First-principles data

According to HSE06 on r2SCAN geometries, an O atom (bonded to 1 Ga and 3 Zn; 3.26 Å from the defect) at an O vacancy holding one H (charge -1; as H on metal; the missing O was bonded to 2 In and 1 Zn; nearest metals Zn at 1.4 Å, Ga at 1.5 Å, In at 2.4 Å, Zn at 2.9 Å and Zn at 3.5 Å) in non-crystalline InGaZnO<sub>4</sub> formed by cooling at 3 kelvin per picosecond (remark: such values missed their lab check; a learned potential made the glass; metals trap two of the electrons, and in HSE06 such forms are almost never as stable as charge +1; the sign means little, as η is near 1) has a quadrupole coupling C_Q of ¹⁷O of -2.66 MHz. According to binary-encounter-Bethe (BEB) theory on Hartree-Fock orbitals with an ωB97M-V threshold, gaseous TaCl5(NH3) (name: amminepentachlorotantalum) (remark: not checked against measurements; its ionization threshold is unsure; Hartree-Fock's electronic state may differ from DFT's) has a total electron-impact ionization cross section at 100 eV of 20.7 Å², a total electron-impact ionization cross section at 200 eV of 16.3 Å², a total electron-impact ionization cross section at 500 eV of 9.47 Å² and a total electron-impact ionization cross section at 1000 eV of 5.71 Å². According to scalar-relativistic MP2, the La + Au system (two neutral atoms in free space) (lowest electronic state found, relative to the separate atoms) (remark: not checked against measurements) has an interaction energy (1 Å apart) of 345.8 eV, an interaction energy (1.1 Å apart) of 215.8 eV, an interaction energy (1.2 Å apart) of 136.0 eV, an interaction energy (1.3 Å apart) of 86.27 eV, an interaction energy (1.4 Å apart) of 54.79 eV and an interaction energy (1.5 Å apart) of 34.53 eV. According to harmonic transition-state theory on r2SCAN+rVV10//rev-vdW-DF2, N<sub>2</sub>H<sub>4</sub>(ad) → 2 NH<sub>2</sub>(ad) on Rh(111) (CH<sub>2</sub>CHCH<sub>2</sub> precoverage: 3.0 nm⁻²) (1.01 nm² cell) (remark: the same calculation in rev-vdW-DF2 missed its lab check on clean surfaces' barriers; any barrier to entering the layer is left out; the slab's lower magnetic state isn't used) has a log10 of the reaction probability per collision from the gas (300 °C, if the layer doesn't block it) of 0.0.